Calculated properties

| compound | case | theory | remark | specific resistance, ↑ spin channel only [fΩ m²] | RA_↓ [fΩ m²] |
|---|---|---|---|---|---|
| Mo on the Ni site at the (101) twin boundary in MnP-type NiSi | number of solute atoms per unit GB area = 0.99 nm⁻² | r2SCAN + Landauer transport | this method missed its lab check on pure metals' clean boundaries; a lower structure may exist; what a magnetic solute adds depends strongly on the functional; the functionals differ on the solute's moment; may not be converged | 3.73 | 3.58 |